| compound | case | theory | remark | result |
|---|---|---|---|---|
| Si(100)-(2×1), with one H on each dimer atom | reaction Si-H* + SiH3(NSi2H6) → Si-NSi2H6* + SiH4 (ligand's swap with surface hydrogen), 1.18 nm² cell | HSE06-D3(BJ)//r2SCAN+rVV10 with a ωB97M-V cluster correction | not checked against measurements; the saddle covers only part of the step | activation barrier (from the adsorbed state) 1.69 eV; transition-state energy (relative to the separated reactants) 1.09 eV; reverse barrier (from the adsorbed products) 1.61 eV; overall barrier (largest rise from any state to a later one, desorption included) 1.69 eV |
| α-cristobalite SiO2(101) surface with 4.9 single silanols/nm² | etch step (*O)3Hf(OH) + HF(g) + H2O(g) → (*O)3HfF + H2O(g) + H2O(g) (HF replacing OH, with H2O as the proton's relay; Hf in place of the reacting Si atom), 1.63 nm² surface cell | HSE06-D3(BJ)//r2SCAN+rVV10 with a ωB97M-V cluster correction | r2SCAN+rVV10 missed its lab check on barriers; a barrierless path may exist; the saddle may be that of another motion | activation barrier (from an intermediate) 0.67 eV; transition-state energy (relative to the separated reactants) -1.49 eV; reverse barrier (from an intermediate) 0.79 eV; overall barrier (largest rise from any state to a later one, desorption included) 1.68 eV |
| hydroxyl-terminated m-HfO2(-111) with 2.3 terminal and 2.3 bridging OH groups per nm² | etch step *Hf + *OH + HF(g) → *Hf-F + H2O(g) (HF turning OH into H2O), 1.31 nm² surface cell | RPBE//r2SCAN+rVV10 | not checked against measurements; a barrierless path may exist; a higher saddle may lie on the way; a lower path may exist; the saddle covers only a later part of the step | activation barrier (from the start of the path) 0.19 eV; transition-state energy (relative to the separated reactants) -0.88 eV |
| pristine Si0.5Ge0.5(100) with tilted dimers in a p(2×2) arrangement | reaction Si2H6 → SiH2(SiH3)* + H*, 1.22 nm² supercell | r2SCAN+rVV10 | this method missed its lab check on barriers; a lower path may exist; one random arrangement of the alloy | activation barrier (from the adsorbed state) 0.19 eV; transition-state energy (relative to the separated reactants) -0.44 eV |
| amorphous Al2O3 with an OH density of 7.2 per nm², holding the product of O-H* + WF6 → O-WF5* + HF | reaction WF5* + H2 → WHF4* + HF, 1.11 nm² supercell | optB88-vdW//r2SCAN+rVV10 | not checked against measurements; one patch of a glass that a learned potential made; the precursor's own reaction is doubtful; the slab has a lower form | activation barrier (from the adsorbed state) 1.79 eV; transition-state energy (relative to the separated reactants) 1.63 eV; reaction energy (from the separated reactants to the adsorbed products) 0.79 eV; reaction energy (from the separated reactants to the separated products) 1.63 eV; desorption energy of the gaseous product 0.83 eV |
| Cl-covered Ru(0001) (4.0 Cl atoms per nm² on the terrace) | etch step *RuO3 + *Cl → RuO3Cl(g) (the Ru is an adatom, and takes Cl from the terrace), 1.01 nm² surface cell | RPBE//r2SCAN+rVV10 | not checked against measurements; a higher saddle may lie on the way; a lower path may exist; a structure isn't fully relaxed | activation barrier 0.90 eV |
| amorphous phase of MgSiO3 | reaction Mg-O + H2O → Mg-OH + H-O of one molecule with one Mg-O bond, at one representative 1.99 Å Mg–O bond, attacked Mg coordinated by 5 O, leaving O by 1 Si and 2 Mg at 121° and 145° to that bond | r2SCAN+rVV10 | barely checked against measurements; a learned potential made the glass; other bonds change too; probably about 0.2 eV too low, to judge by coupled cluster on molecules; the search is unsure in glasses with a metal; includes the molecule's move from another atom, where it may react more easily; the attacked bond doesn't fully break; the product is barely a minimum | activation barrier (from the molecule's lowest state beside the bond) 0.88 eV |
| hydrogenated amorphous silicon, with 10% H (modelled as H12Si108) | reaction Si-H + HF → Si-F + H2 of one molecule with one Si-H bond, at one 1.49 Å bond picked for a low transition state, with the attacked Si bonded to H at 1.49, H at 1.49, Si at 2.30 and Si at 2.30 Å, and the leaving H to Si at 1.49 Å, the 1st of 2 such | r2SCAN on r2SCAN+rVV10 geometries | barely checked against measurements; a learned potential made the glass; other bonds change too; probably about 0.2 eV too low, to judge by coupled cluster on molecules; the highest of 2 saddles | activation barrier (from the molecule's lowest state beside the bond) 1.32 eV |